First-principles data

## intermetallic Ti5NbRu6 (I4/mmm, no. 139), neutral Ti-on-Ru antisite (TiRu) (next to 2 Nb and 6 Ti), 24-atom cell
DFT (r2SCAN) results
mean outward relaxation of the nearest neighbours around the defect: 0.012 Å
largest displacement of a host atom: 0.023 Å

## W2MoGeSi5 (Fmm2, no. 42), neutral Ge-on-W antisite (GeW), 27-atom cell
DFT (LDA) results
mean outward relaxation of the nearest neighbours around the defect: 0.058 Å
largest displacement of a host atom: 0.143 Å